Relaxed structures from a DFT study of these cases:
- C on O's site with added H near the interface of amorphous Al2O3 on amorphous InGaZn4O7
- C on O's site near the interface of amorphous Al2O3 on amorphous InGaZn4O7

They can include metastable forms and reference structures, such as a clean host or a free molecule. Learned potentials proposed many of the starting structures, and made any amorphous part.

A periodic cell (Al52CGa11In11O154Zn44, charge +3, net moment 1 μB), relaxed in r2SCAN:
273
Lattice="11 0 0 0 11 0 0 0 25.5228" pbc="T T T"
Al 3.659 1.392 0.033
Zn 3.587 4.425 0.043
Zn 0.59 1.381 0.212
O 5.552 3.948 0.165
O 8.588 7.764 0.172
Al 10.71 4.603 0.358
Zn 2.249 7.022 0.435
Zn 10.537 7.921 0.427
Zn 5.118 8.676 0.387
Ga 6.671 0.514 0.526
O 7.024 9.741 0.584
In 7.582 5.823 0.663
O 3.237 8.881 0.807
Zn 8.638 2.325 1.424
O 2.997 5.607 1.442
O 6.029 7.206 1.412
O 3.959 1.903 1.699
O 10.433 1.563 1.822
O 6.895 1.372 2.137
O 7.762 3.995 2.057
O 10.849 4.483 2.149
O 0.893 7.611 2.073
In 7.748 8.453 2.125
In 5.716 3.195 2.263
Zn 4.483 6.521 2.359
Zn 1.357 5.696 2.58
O 8.719 6.609 2.575
Zn 2.373 8.906 2.649
Zn 10.69 10.898 2.787
Ga 3.048 0.953 3.028
O 9.529 9.357 2.974
O 1.659 10.687 3.027
Zn 0.319 2.783 3.165
O 4.884 4.873 3.305
Zn 10.468 7.653 3.473
In 8.921 4.817 3.645
O 3.796 7.882 3.619
O 6.939 9.55 3.678
Zn 6.316 0.584 3.833
O 2.144 2.418 3.8
O 4.397 10.961 3.788
O 5.443 2.48 4.387
O 1.924 5.439 4.451
Zn 5.239 8.943 4.452
In 3.424 3.841 4.592
Ga 8.643 9.982 4.629
O 10.16 3.35 4.702
O 10.266 0.149 4.799
Zn 5.713 5.762 4.823
O 0.938 8.366 4.786
O 9.928 6.309 5.059
Zn 2.607 7.261 5.055
Zn 1.045 10.327 5.135
O 7.53 5.006 5.279
O 7.638 0.392 5.382
Zn 4.308 0.563 5.646
O 6.315 7.377 5.604
In 0.333 4.819 5.742
Zn 9.384 1.57 5.878
Ga 8.091 6.844 5.942
O 8.888 8.621 5.867
O 2.443 0.278 6.136
O 4.608 4.644 6.061
In 6.406 3.237 6.152
O 4.945 9.728 6.227
In 10.769 7.951 6.515
O 1.733 3.579 6.691
O 3.238 7.656 6.831
Zn 1.453 1.65 6.933
Zn 6.599 10.689 6.891
O 5.399 1.409 7.062
O 8.153 2.458 7.13
Zn 5.333 8.086 7.265
Zn 2.886 9.589 7.268
O 0.816 9.47 7.396
O 0.463 6.162 7.467
O 10.659 1.474 7.579
O 8.566 6.773 7.787
Zn 4.572 5.069 7.928
O 6.117 3.942 8.235
Zn 2.243 6.819 8.201
O 6.711 9.466 8.398
Zn 4.141 1.138 8.521
Zn 9.617 2.813 8.529
Ga 1.834 3.813 8.533
Zn 10.965 10.774 8.486
O 5.479 6.677 8.591
Zn 6.871 2.191 8.658
Zn 7.167 5.552 8.759
O 2.501 2.116 8.897
Zn 10.093 5.697 8.897
O 3.788 10.251 8.898
O 2.994 5.127 9.076
O 8.666 4.402 9.3
In 8.259 8.345 9.276
O 0.284 3.988 9.484
O 9.447 10.068 9.604
O 2.077 7.736 9.846
O 5.63 1.256 9.886
Zn 5.585 10.065 9.97
O 8.446 1.95 10.123
O 1.069 10.911 10.146
O 10.066 7.057 10.337
Zn 5.443 7.109 10.477
O 7.386 6.946 10.566
In 2.753 9.551 10.61
Ga 8.379 0.212 10.684
In 1.969 1.656 10.901
Ga 8.21 3.67 10.959
Zn 3.356 5.173 11.003
Ga 0.753 7.247 10.969
O 4.63 8.729 11.194
O 7.133 10.028 11.228
Zn 10.751 10.033 11.238
Ga 5.338 2.344 11.312
O 3.605 3.175 11.443
O 6.464 3.792 11.483
Zn 0.183 4.308 11.46
O 3.221 0.249 11.79
O 9.361 4.735 11.938
O 1.52 5.765 11.914
Zn 8.658 6.668 12.008
O 0.447 2.47 12.119
O 4.74 6.01 12.06
O 0.754 8.689 12.09
O 9.451 0.068 12.221
O 5.544 1.365 12.907
Ga 9.948 1.639 13.02
Zn 4.754 7.851 12.965
Zn 7.582 9.476 13.003
Zn 6.005 4.909 13.105
O 8.302 2.497 13.207
Al 3.96 0.59 13.326
Zn 3.731 3.482 13.38
O 8.848 8.064 13.547
Al 1.966 6.264 13.629
O 7.616 5.766 13.803
O 3 7.684 13.771
Zn 10.755 8.482 13.793
Zn 8.94 4.388 13.873
O 2.995 1.824 14.086
Ga 6.984 1.63 14.203
Zn 1.233 2.569 14.152
O 6.243 8.34 14.179
O 2.561 4.732 14.26
O 4.181 10.13 14.292
O 10.646 3.904 14.44
O 10.864 1.195 14.483
O 0.523 6.808 14.481
O 7.124 10.762 14.6
O 1.102 9.681 14.705
C 5.238 3.755 14.782
Al 2.765 9.092 14.825
Al 7.598 7.214 14.91
O 5.583 2.512 15.272
Al 5.674 9.766 15.286
Al 0.201 10.918 15.574
O 8.016 1.721 15.932
O 4.717 4.441 15.892
O 9.595 10.148 15.996
Al 10.94 3.948 16.121
Al 2.854 4.542 16.064
O 1.611 3.273 16.196
O 6.476 6.514 16.201
Al 0.709 6.789 16.213
Al 8.03 10.975 16.203
O 2.406 6.253 16.34
O 8.951 7.369 16.367
O 3.255 8.888 16.473
O 5.401 0.17 16.593
O 6.632 9.075 16.687
Al 4.98 1.833 16.945
O 7.896 4.402 16.869
O 10.684 5.524 16.854
O 0.912 0.536 16.981
Al 6.171 4.931 17.012
O 0.509 8.296 17.133
Al 9.78 8.777 17.102
Al 8.411 2.712 17.338
O 10.181 2.94 17.257
Al 1.648 1.991 17.477
Al 8.977 5.754 17.532
Al 6.455 7.557 17.713
O 3.398 1.644 17.752
Al 3.416 6.3 17.819
Al 2.134 8.937 17.797
O 7.7 0.015 17.948
O 5.953 3.029 17.913
O 3.159 4.57 17.948
Al 6.061 10.3 18.061
O 5.179 6.176 18.25
O 7.726 6.606 18.579
O 2.634 7.485 18.732
O 9.545 9.477 18.709
O 5.654 8.761 18.93
O 2.351 10.268 18.891
O 8.856 2.03 18.99
O 1.234 2.9 18.95
Al 10.347 3.177 19.127
O 9.383 4.739 19.076
Al 8.988 0.234 19.271
O 5.225 0.361 19.333
Al 3.436 0.65 19.306
Al 2.578 4.107 19.595
Al 5.788 3.119 19.688
O 1.232 5.385 20.004
O 3.987 2.957 20.108
O 6.576 4.677 20.064
Al 8.287 5.661 20.143
Al 5.342 5.915 20.117
Al 10.075 8.623 20.128
O 0.8 8.543 20.169
O 10.72 0.361 20.265
Al 2 7.122 20.378
O 9.38 7.099 20.444
Al 1.268 10.291 20.438
O 3.703 5.535 20.561
Al 4.982 8.68 20.589
O 7.846 10.857 20.601
O 2.512 0.577 20.843
O 10.605 3.128 20.939
Al 6.218 0.41 20.967
O 6.046 2.151 21.136
O 5.902 7.229 21.133
O 3.3 8.392 21.053
Al 0.61 4.509 21.413
O 5.334 10.026 21.627
Al 10.805 1.525 21.696
O 9.604 9.263 21.701
Al 4.393 2.626 21.878
O 2.223 3.85 21.957
O 8.451 5.6 22
O 1.874 6.647 22.132
Al 9.087 7.348 22.196
Al 8.486 10.547 22.273
O 0.997 10.176 22.38
Al 3.336 5.356 22.484
Al 2.403 0.393 22.632
O 9.294 1.203 22.552
O 4.07 1.159 22.788
O 4.773 4.116 22.785
Al 3.028 8.098 22.81
O 1.13 1.71 22.944
O 6.873 0.381 22.956
O 10.828 4.87 22.97
O 7.68 7.993 22.988
O 4.273 6.843 23.117
Al 6.03 7.264 23.084
Al 8.99 4.633 23.347
O 10.5 7.54 23.276
O 7.588 3.433 23.389
Al 10.671 9.367 23.396
Al 5.103 10.581 23.401
O 3.303 9.876 23.511
Al 7.936 1.721 23.563
Al 0.869 6.385 23.685
Al 1.689 3.322 23.761
O 9.003 10 23.935
Al 6.078 4.262 24.002
O 2.328 5.112 24.059
O 5.788 8.896 24.084
O 6.597 5.919 24.179
O 1.992 7.878 24.251
Al 7.747 8.914 24.568
O 3.095 2.775 24.707
Al 2.161 9.607 25.037
O 5.082 0.429 25.098
O 0.46 3.207 25.117
O 9.105 4.757 25.129
O 0.343 9.558 25.104
O 8.017 1.513 25.282
O 0.379 6.164 25.435
O 2.207 0.372 25.474

A periodic cell (Al52CGa11In11O154Zn44, charge +3, net moment 1 μB), relaxed in r2SCAN:
273
Lattice="11 0 0 0 11 0 0 0 25.5228" pbc="T T T"
Al 3.655 1.39 0.05
Zn 3.624 4.438 0.048
Zn 0.581 1.355 0.214
O 5.584 3.963 0.167
O 8.578 7.761 0.169
Al 10.714 4.601 0.376
Zn 2.268 7.003 0.407
Zn 10.534 7.912 0.42
Zn 5.116 8.666 0.377
Ga 6.669 0.516 0.52
O 7.016 9.743 0.592
In 7.57 5.82 0.653
O 3.24 8.869 0.804
Zn 8.642 2.33 1.411
O 3.011 5.612 1.45
O 6.034 7.21 1.418
O 3.978 1.908 1.71
O 10.434 1.568 1.831
O 6.899 1.382 2.128
O 7.774 3.998 2.064
O 0.895 7.616 2.07
In 7.754 8.453 2.126
O 10.857 4.49 2.166
In 5.726 3.202 2.261
Zn 4.49 6.528 2.364
Zn 1.368 5.711 2.575
O 8.734 6.618 2.576
Zn 2.372 8.904 2.637
Zn 10.7 10.902 2.785
Ga 3.059 0.959 3.028
O 9.537 9.365 2.976
O 1.671 10.692 3.032
Zn 0.333 2.787 3.166
O 4.904 4.878 3.308
Zn 10.478 7.662 3.469
In 8.941 4.826 3.639
O 3.804 7.894 3.616
O 6.955 9.561 3.679
Zn 6.339 0.584 3.814
O 2.157 2.425 3.808
O 4.417 10.964 3.773
O 5.434 2.477 4.404
O 1.941 5.455 4.447
Zn 5.232 8.981 4.423
In 3.439 3.857 4.596
Ga 8.662 9.994 4.628
O 10.183 3.365 4.712
O 10.291 0.158 4.8
Zn 5.737 5.783 4.814
O 0.957 8.382 4.78
O 9.94 6.331 5.065
Zn 2.622 7.274 5.055
Zn 1.082 10.345 5.117
O 7.552 5.019 5.276
O 7.66 0.416 5.363
Zn 4.345 0.624 5.62
O 6.352 7.398 5.583
In 0.353 4.846 5.739
Zn 9.405 1.595 5.854
Ga 8.123 6.861 5.94
O 8.909 8.649 5.884
O 2.48 0.313 6.115
In 6.429 3.266 6.145
O 4.633 4.668 6.059
O 4.952 9.764 6.205
In 10.797 7.987 6.514
O 1.771 3.607 6.679
O 3.269 7.673 6.824
Zn 1.472 1.686 6.875
Zn 6.614 10.72 6.865
O 5.431 1.436 7.07
O 8.177 2.482 7.113
Zn 5.355 8.107 7.213
Zn 2.942 9.621 7.239
O 0.876 9.483 7.399
O 0.5 6.196 7.454
O 10.694 1.506 7.551
O 8.601 6.798 7.794
Zn 4.604 5.094 7.927
O 6.153 3.975 8.232
Zn 2.272 6.846 8.202
O 6.708 9.497 8.367
Zn 4.158 1.176 8.51
Zn 9.652 2.854 8.483
Ga 1.872 3.832 8.523
Zn 0.024 10.812 8.456
Zn 6.893 2.221 8.649
O 5.524 6.715 8.551
Zn 7.206 5.569 8.773
O 2.543 2.153 8.923
Zn 10.147 5.728 8.895
O 3.815 10.284 8.889
O 3.03 5.143 9.07
In 8.245 8.388 9.234
O 8.716 4.427 9.299
O 0.319 4.026 9.461
O 9.499 10.065 9.554
O 5.653 1.292 9.893
O 2.191 7.706 9.886
Zn 5.601 10.148 9.947
O 8.496 1.958 10.06
O 1.108 10.953 10.121
O 10.197 7.087 10.339
Zn 5.426 7.267 10.374
Ga 8.458 0.232 10.634
O 7.403 6.951 10.552
In 2.769 9.578 10.591
In 2.024 1.677 10.921
Ga 8.309 3.635 10.95
Zn 3.335 5.186 11.016
Ga 0.876 7.248 11.042
O 7.187 10.058 11.136
O 4.669 8.821 11.226
Zn 10.793 10.033 11.187
Ga 5.37 2.342 11.342
Zn 0.242 4.344 11.44
O 3.684 3.209 11.487
O 6.544 3.773 11.457
O 3.249 0.241 11.801
O 9.408 4.781 11.912
O 4.757 6.115 11.933
Zn 8.866 6.759 11.859
O 1.58 5.75 11.971
O 0.505 2.52 12.091
O 0.869 8.767 12.069
O 9.516 0.099 12.171
Zn 6.329 5.349 12.583
O 5.559 1.301 12.93
Zn 7.578 9.554 12.929
Ga 10.051 1.655 13.005
Zn 4.726 7.888 12.978
O 8.389 2.497 13.11
O 8.886 8.135 13.332
Al 3.957 0.503 13.362
Zn 3.857 3.465 13.431
Zn 10.802 8.54 13.736
Zn 9.003 4.442 13.838
O 7.651 5.773 13.84
Al 1.91 6.173 13.814
O 2.998 7.575 13.817
O 3.058 1.795 14.075
O 6.311 8.399 14.123
Ga 7.059 1.72 14.152
Zn 1.316 2.635 14.176
O 2.521 4.548 14.219
O 0.304 6.74 14.279
O 0.048 1.118 14.378
O 4.167 10.047 14.391
O 10.597 3.778 14.474
O 7.165 10.816 14.557
C 5.405 3.004 14.806
Al 7.809 7.343 14.786
O 1.172 9.594 14.837
Al 2.805 8.922 14.935
Al 5.778 9.784 15.268
Al 0.276 10.93 15.585
O 7.813 1.8 15.93
O 4.91 2.745 15.876
O 4.419 5.386 15.958
O 9.261 7.616 15.969
O 9.631 10.316 16.023
Al 2.751 4.572 16.073
O 1.926 6.166 16.14
Al 0.197 6.803 16.06
Al 8.034 0.044 16.184
O 1.508 3.245 16.243
Al 10.787 3.825 16.18
O 6.777 6.783 16.17
O 5.354 0.099 16.624
O 3.29 8.424 16.566
Al 5.995 5.348 16.722
O 6.84 9.207 16.696
O 10.341 5.432 16.776
O 0.89 0.561 17.024
O 7.506 4.382 17.001
Al 9.786 8.893 17.073
O 0.441 8.254 17.155
O 9.854 2.943 17.308
Al 3.476 6.504 17.308
Al 4.964 1.607 17.411
Al 1.623 1.996 17.532
Al 8.022 2.618 17.557
Al 8.806 5.445 17.67
Al 6.62 7.663 17.755
O 7.735 0.175 17.943
O 3.304 1.581 17.937
O 3.12 4.69 17.867
Al 2.038 8.693 17.875
Al 6.166 10.317 18.08
O 6.191 2.584 18.206
O 5.26 6.366 18.186
O 7.894 6.699 18.552
O 2.648 7.263 18.674
O 9.472 9.462 18.721
O 1.132 2.96 18.916
O 2.311 10.102 18.856
O 5.795 8.82 18.959
O 8.811 2.003 19.193
Al 10.249 3.116 19.179
O 9.261 4.646 19.21
Al 8.991 0.224 19.332
O 5.165 0.336 19.277
Al 3.359 0.431 19.319
Al 2.558 4.2 19.45
Al 5.799 3.193 19.811
Al 5.266 6.003 20.012
O 3.985 3.139 20.092
O 6.536 4.782 20.076
O 1.219 5.317 20.06
O 0.796 8.443 20.114
Al 10.062 8.556 20.104
Al 8.241 5.684 20.234
O 10.719 0.294 20.279
Al 2.099 6.989 20.348
O 9.377 7.056 20.508
Al 1.237 10.176 20.455
O 3.659 5.641 20.592
Al 5.003 8.709 20.585
O 7.783 10.806 20.605
O 2.467 0.489 20.828
Al 6.191 0.453 21
O 10.627 3.062 20.985
O 3.302 8.405 21.011
O 5.896 7.252 21.11
O 5.941 2.167 21.21
Al 0.667 4.401 21.445
O 5.271 10.078 21.615
Al 10.793 1.459 21.715
O 9.609 9.236 21.69
Al 4.208 2.709 21.882
O 2.296 3.769 22.05
O 8.432 5.6 22.077
O 1.881 6.65 22.143
Al 9.086 7.342 22.238
Al 8.453 10.492 22.269
O 0.995 10.108 22.378
O 9.267 1.151 22.537
Al 3.358 5.388 22.515
Al 2.38 0.363 22.63
O 3.992 1.192 22.784
O 4.767 4.152 22.807
Al 2.997 8.115 22.781
O 6.849 0.37 22.958
O 1.105 1.659 22.979
O 10.866 4.829 22.982
O 7.662 8.022 22.973
O 4.264 6.89 23.125
Al 6.019 7.277 23.071
O 10.488 7.525 23.317
O 7.606 3.42 23.393
Al 9.027 4.599 23.363
Al 10.661 9.35 23.408
Al 5.074 10.604 23.401
O 3.288 9.884 23.513
Al 7.928 1.7 23.554
Al 0.875 6.377 23.685
Al 1.691 3.311 23.81
O 8.994 9.982 23.936
Al 6.094 4.269 23.986
O 2.338 5.13 24.089
O 5.782 8.918 24.08
O 6.577 5.939 24.183
O 1.979 7.891 24.248
Al 7.726 8.916 24.574
O 3.091 2.784 24.755
Al 2.156 9.602 25.047
O 5.079 0.446 25.091
O 0.453 3.193 25.145
O 9.112 4.748 25.143
O 0.335 9.571 25.114
O 8.026 1.497 25.276
O 0.383 6.158 25.443
O 2.212 0.36 25.516

A periodic cell (Al52CGa11In11O154Zn44, charge +4), relaxed in r2SCAN:
273
Lattice="11 0 0 0 11 0 0 0 25.5228" pbc="T T T"
Al 3.652 1.394 0.009
Zn 3.58 4.422 0.052
Zn 0.58 1.377 0.195
O 5.543 3.944 0.162
O 8.582 7.764 0.173
Al 10.697 4.605 0.372
Zn 2.244 7.012 0.427
Zn 10.527 7.919 0.445
Zn 5.112 8.682 0.382
Ga 6.662 0.509 0.524
O 7.011 9.736 0.579
In 7.573 5.824 0.665
O 3.23 8.879 0.797
Zn 8.628 2.327 1.406
O 2.989 5.607 1.444
O 6.02 7.21 1.407
O 3.952 1.907 1.678
O 10.425 1.568 1.807
O 7.76 3.994 2.05
O 6.89 1.369 2.13
O 0.89 7.612 2.087
In 7.739 8.45 2.123
In 5.718 3.195 2.248
O 10.84 4.486 2.163
Zn 4.478 6.523 2.352
Zn 1.353 5.697 2.58
O 8.706 6.607 2.576
Zn 2.38 8.903 2.628
Zn 10.658 10.893 2.733
Ga 3.05 0.963 3.004
O 9.529 9.347 2.969
O 1.652 10.695 2.98
Zn 0.314 2.774 3.162
O 4.886 4.875 3.289
Zn 10.468 7.651 3.478
In 8.923 4.812 3.634
O 3.796 7.889 3.611
O 6.943 9.567 3.669
Zn 6.307 0.595 3.832
O 2.141 2.409 3.805
O 4.38 10.968 3.791
O 5.449 2.485 4.367
O 1.931 5.445 4.45
Zn 5.246 8.945 4.428
In 3.432 3.842 4.571
Ga 8.646 9.989 4.62
O 10.16 3.348 4.704
O 10.274 0.155 4.771
Zn 5.731 5.756 4.801
O 0.951 8.397 4.805
Zn 2.615 7.266 5.05
Zn 1.079 10.362 4.991
O 9.934 6.328 5.051
O 7.544 5.001 5.277
O 7.648 0.404 5.371
O 6.334 7.377 5.571
Zn 4.279 0.532 5.654
In 0.336 4.824 5.725
Zn 9.383 1.571 5.856
Ga 8.107 6.849 5.92
O 8.893 8.64 5.877
O 4.616 4.646 6.041
O 2.401 0.219 6.143
In 6.407 3.233 6.133
O 4.972 9.726 6.208
In 10.779 7.977 6.515
O 1.716 3.555 6.673
O 3.253 7.653 6.827
Zn 1.437 1.636 6.898
Zn 6.607 10.697 6.876
O 5.389 1.411 7.038
O 8.158 2.455 7.125
Zn 5.323 8.079 7.213
Zn 2.854 9.571 7.284
O 0.472 6.155 7.449
O 10.658 1.428 7.575
O 0.849 9.306 7.628
O 8.572 6.77 7.776
Zn 4.577 5.08 7.902
O 6.118 3.942 8.217
Zn 2.216 6.86 8.199
O 6.723 9.509 8.413
Zn 4.145 1.16 8.502
Zn 9.635 2.792 8.505
Ga 1.835 3.811 8.506
O 5.521 6.688 8.546
Zn 10.979 10.75 8.497
Zn 6.882 2.194 8.642
Zn 7.183 5.532 8.717
O 2.516 2.129 8.904
Zn 10.121 5.686 8.864
O 3.802 10.272 8.875
O 2.99 5.134 9.024
In 8.257 8.347 9.222
O 8.694 4.401 9.274
O 0.3 3.975 9.489
O 9.452 10.045 9.634
O 5.638 1.285 9.882
O 2.216 7.678 9.92
Zn 5.613 10.142 9.97
O 8.487 1.937 10.114
O 1.085 10.926 10.169
O 10.129 7.041 10.313
Zn 5.425 7.241 10.372
O 7.387 6.983 10.59
In 2.771 9.588 10.579
Ga 8.41 0.208 10.711
In 1.989 1.684 10.898
Ga 8.275 3.648 10.924
Zn 3.321 5.207 10.939
Ga 0.813 7.244 10.965
O 4.657 8.813 11.191
Zn 10.772 10.018 11.239
Ga 5.353 2.369 11.306
O 7.113 10.107 11.29
O 6.513 3.802 11.402
O 3.648 3.23 11.458
Zn 0.192 4.315 11.459
O 3.262 0.291 11.778
O 9.358 4.763 11.936
O 1.533 5.75 11.93
O 4.7 6.11 11.939
Zn 8.813 6.733 11.9
O 0.474 2.486 12.127
O 0.75 8.668 12.098
O 9.494 0.06 12.24
Zn 6.223 5.271 12.64
O 5.564 1.425 12.939
Zn 4.726 7.926 12.936
Ga 9.995 1.632 13.024
Zn 7.574 9.411 12.998
O 8.335 2.484 13.178
Al 3.978 0.611 13.327
Zn 3.829 3.541 13.37
O 8.841 7.983 13.518
Al 1.98 6.263 13.639
O 3.005 7.69 13.776
Zn 10.749 8.459 13.795
Zn 8.947 4.38 13.864
O 7.534 5.653 13.92
O 3.044 1.873 14.08
Zn 1.275 2.591 14.143
Ga 7.04 1.585 14.159
O 6.234 8.306 14.191
O 2.606 4.742 14.278
O 4.186 10.134 14.28
O 10.66 3.918 14.425
O 10.897 1.221 14.506
O 0.537 6.799 14.492
O 7.121 10.733 14.601
O 1.092 9.679 14.692
Al 2.757 9.101 14.825
C 5.071 3.571 14.947
Al 7.554 7.157 14.943
Al 5.665 9.746 15.296
O 5.613 2.499 15.391
Al 0.203 10.913 15.574
O 8.009 1.712 15.91
O 4.734 4.389 15.932
O 9.592 10.136 15.983
Al 10.937 3.939 16.109
Al 2.819 4.555 16.089
O 1.609 3.265 16.196
O 6.432 6.482 16.246
Al 0.712 6.788 16.224
Al 8.029 10.96 16.195
O 2.413 6.265 16.36
O 8.93 7.347 16.37
O 3.244 8.912 16.474
O 5.397 0.142 16.604
O 6.632 9.053 16.698
O 7.907 4.375 16.885
O 10.689 5.513 16.855
O 0.917 0.508 16.992
Al 5.011 1.75 17.149
Al 6.21 4.926 17.142
O 0.499 8.295 17.133
Al 9.768 8.766 17.096
O 10.196 2.921 17.249
Al 8.436 2.688 17.33
Al 1.629 1.978 17.484
Al 8.988 5.734 17.544
Al 6.438 7.547 17.737
O 3.374 1.634 17.791
Al 2.124 8.948 17.802
O 7.699 0.022 17.937
Al 3.405 6.293 17.857
O 5.951 3.049 17.985
O 3.147 4.56 17.952
Al 6.074 10.276 18.069
O 5.163 6.165 18.299
O 7.699 6.555 18.574
O 2.616 7.492 18.74
O 9.526 9.468 18.701
O 5.646 8.761 18.946
O 2.349 10.258 18.921
O 8.865 2.021 18.984
O 1.226 2.893 18.955
Al 10.35 3.17 19.137
O 9.388 4.73 19.085
Al 8.991 0.228 19.275
O 5.23 0.414 19.288
Al 3.412 0.644 19.345
Al 2.565 4.098 19.609
Al 5.776 3.134 19.759
O 1.222 5.375 20.009
O 3.97 2.954 20.129
O 6.571 4.686 20.104
Al 10.056 8.62 20.127
Al 8.287 5.645 20.158
Al 5.329 5.918 20.163
O 0.78 8.537 20.179
O 10.707 0.351 20.269
Al 1.98 7.121 20.388
O 9.346 7.103 20.434
Al 1.254 10.28 20.464
O 3.687 5.53 20.571
Al 4.958 8.681 20.602
O 7.832 10.855 20.592
O 2.49 0.576 20.873
O 10.601 3.121 20.944
Al 6.218 0.423 20.98
O 3.279 8.385 21.061
O 6.016 2.152 21.184
O 5.888 7.243 21.152
Al 0.605 4.502 21.424
O 5.288 10.059 21.6
Al 10.79 1.519 21.705
O 9.586 9.257 21.699
Al 4.335 2.63 21.913
O 2.222 3.837 21.967
O 8.46 5.594 22.006
O 1.856 6.636 22.137
Al 9.073 7.348 22.196
Al 8.474 10.541 22.272
O 0.973 10.175 22.396
O 9.271 1.2 22.542
Al 3.32 5.356 22.501
Al 2.374 0.391 22.666
O 4.037 1.159 22.822
O 4.759 4.124 22.792
Al 3.011 8.093 22.819
O 6.858 0.369 22.945
O 1.101 1.713 22.962
O 10.827 4.853 22.983
O 7.669 7.99 22.994
O 4.257 6.841 23.128
Al 6.016 7.267 23.1
O 10.485 7.535 23.276
O 7.578 3.433 23.388
Al 8.985 4.626 23.357
Al 10.655 9.36 23.411
Al 5.081 10.579 23.399
O 3.288 9.864 23.508
Al 7.916 1.718 23.555
Al 0.851 6.382 23.693
Al 1.663 3.331 23.775
O 8.993 10 23.936
Al 6.07 4.263 24.003
O 2.31 5.117 24.069
O 5.772 8.901 24.072
O 6.588 5.919 24.182
O 1.969 7.876 24.252
Al 7.74 8.913 24.57
O 3.08 2.785 24.705
Al 2.146 9.602 25.036
O 5.074 0.421 25.095
O 0.448 3.211 25.136
O 9.095 4.754 25.137
O 0.329 9.556 25.119
O 8.004 1.505 25.272
O 2.198 0.374 25.436
O 0.365 6.166 25.446
